Computed values

an O vacancy with added Se near the interface of amorphous SiO2 on amorphous InGaZnO4, 0.8 Å into the amorphous InGaZnO4 from interface 1 | HSE (remark: one site in one model; this method missed its lab check) | a_iso (77Se, atom with the most spin, q = +3) -45.3 MHz
polar orthorhombic (Pca21) Hf0.25Zr0.75O2 with Ti on 6.25% of the cation sites, stress-free, one quasi-random Zr23Hf7Ti2O64 cell | r²SCAN (remark: not checked against measurements) | ⟨ε∞⟩ 5.06
amorphous In-Ga oxide (In:Ga = 1:2), O atom (bonded to 1 In and 2 Ga; 2.84 Å from the defect) at interstitial H (charge -1; as a hydroxyl; nearest metals Ga at 2.4 Å, Ga at 2.5 Å, Ga at 2.5 Å, In at 2.9 Å and Ga at 3.2 Å) | r²SCAN (remark: such values missed their lab check; a learned potential made the glass; metals trap two of the electrons, and in HSE06 such forms are almost never as stable as charge +1) | nuclear quadrupole coupling constant C_Q of ¹⁷O 5.66 MHz | quadrupolar asymmetry 0.46
ferroelectric Pca2_1 Hf₀.₅Zr₀.₅O₂(111) film sandwiched between Ru(0001) electrodes under short-circuit conditions, 6 cation planes thick, ordered alloy, hcp Ru strained to fit the film, abrupt single-domain model, polarization counted from cubic fluorite, with Mg in place of all the outermost cations and 1 O removed for each outermost cation at its top interface | RPBE on r2SCAN+rVV10 geometries (remark: not checked against measurements; such voltages were far off in lab checks, mostly with the wrong sign) | built-in voltage Vbi (top minus bottom electron barrier, D = 0) 0.77 V
bare GaN(101̄0) slab, etch step SF6(g) → F (on 1 Ga) + SF5 (on 1 N) (SF6 breaking its S-F bond), 0.99 nm² supercell | r2SCAN+rVV10 | E_HOMO (slab, before reaction, vs. vacuum) -5.87 eV | lowest unoccupied orbital energy of the initial slab on the absolute vacuum scale -3.95 eV
F⁻-mediated splitting of SiH(GeH₃)₂-OH (SiGe model cluster) at its Si–O bond under aqueous conditions, 1 M etchant, 3 more waters treated explicitly, associative channel | ωB97M-V/SMD//B3LYP-D4 (remark: this method missed its lab check; rough, as its top isn't a saddle) | ΔG‡ at 25 °C (maximum rise in G from the reactants or any prior minimum) 88.6 kJ mol⁻¹ | common logarithm of the transition-state theory (TST) rate per bond per second in 1 molar etchant at 25 °C -2.7 | log k2 (Eyring, per bond, k2 in M⁻¹ s⁻¹, 25 °C, infinite dilution) -2.7
RhSi (Pnma), Ru migration by the interstitial mechanism, axes b < a < c | r²SCAN | QB(Ru, TS) from Bader charge analysis -0.73 e | magnetic moment of Ru at the transition state 0 μB | relaxation volume ΔV_rel at the transition state 19.4 Å³ | shortest Ru-Si interatomic distance at the saddle point 2.24 Å | shortest Ru-Rh interatomic distance at the saddle point 2.51 Å
CF4 adsorbed on bare Cu(100), coverage 0.99 per nm², intact | rev-vdW-DF2 (remark: the same calculation in r2SCAN+rVV10 missed its lab check) | binding energy to the surface (negative if bound) -0.13 eV
wurtzite AlN, oxygen replacing nitrogen next to calcium replacing aluminum, charge +1, spin 1/2, about C1 symmetry, nucleus: N with 4 Al at 1.85 to 1.91 Å, 2.81 Å from the atom with the most spin | HSE | ¹⁴N principal hyperfine coupling constant (smallest in magnitude) 0.19 MHz | principal component of A(¹⁴N) with the second-largest magnitude 0.20 MHz | largest-magnitude principal component of the nitrogen-14 hyperfine interaction 9.75 MHz | core-polarization contribution to the ¹⁴N isotropic hyperfine coupling constant -3.03 MHz
SiC (F4̄3m, cubic), As dopant on the Si sublattice at the C-core Lomer dislocation (pure edge), Burgers vector 1/2⟨110⟩, line along ⟨110⟩, glide plane (001), core structure: 5/7 ring, one defect per 12.3 Å of line | HSE06 on r2SCAN geometries (remark: the same calculation in r2SCAN missed its lab check in Si; the crystal between the cell's cores is strongly sheared) | binding energy to the dislocation (positive = attractive) at a Fermi level 0.34 eV above the VBM 0.08 eV | binding energy to the dislocation (positive = attractive) at a Fermi level 2.18 eV above the VBM 0.08 eV
the reaction Al(acac)Cl2* → Al(acac)Cl* + Cl* on Al-terminated NiAl(100), acac: acetylacetonate | harmonic transition-state theory on r2SCAN+rVV10//rev-vdW-DF2 (remark: the same calculation in rev-vdW-DF2 missed its lab check on barriers; an adsorbate has partly split) | log₁₀ of the forward rate constant kf (s⁻¹) at 200 °C 11.5 | log₁₀ of the forward rate constant kf (s⁻¹) at 300 °C 11.7 | log₁₀ of the forward rate constant kf (s⁻¹) at 400 °C 11.8
V_As+F near the interface of Al₂O₃ and As-terminated In₀.₅Ga₀.₅As(001), distance from interface 1 1.1 Å, within In₀.₅Ga₀.₅As, upper (001) face ending in As and adjoining Al₂O₃ | HSE (remark: one site in one model; this method missed its lab check) | a_iso (69Ga, atom with the most spin, q = +1) 1635.7 MHz